Simulation summary

scandium monosilicide (space group #63), Si-rich by 0.2 at.%
functional: PBEsol + transition-state theory with r2SCAN vibrations
remark: the same calculation in r2SCAN missed its lab check on diffusion in compounds; a lower path may exist
Arrhenius activation energy of the c-axis mass-transport diffusion coefficient of Si (not the tracer coefficient) at 300 °C: 2.53 eV
log₁₀(Dc / cm² s⁻¹) for net Si transport at 100 °C (non-tracer): -40.0
log₁₀(Dc / cm² s⁻¹) for net Si transport at 300 °C (non-tracer): -28.2
log₁₀(Dc / cm² s⁻¹) for net Si transport at 400 °C (non-tracer): -24.8